## Sr$_4$CoMn$_2$O$_9$ [P1]
r2SCAN+U and HSE06 results
highest polar LO phonon frequency: 725 cm^-1

## Ga$_2$TiO$_5$ [P2$_1$]
r²SCAN results
low-frequency dielectric constant: 18.4

## Ge$_2$SeS$_3$ [Cm]
r2SCAN+rVV10 results
mean vibrational wavenumber of the Ge sublattice: 206 cm^-1
mean vibrational wavenumber of the Se sublattice: 140 cm^-1
mean vibrational wavenumber of the S sublattice: 245 cm^-1

## NaTbSe$_2$ [R$\bar{3}$m]
r2SCAN+rVV10 and r2SCAN results
mean longitudinal optical phonon energy: 27 meV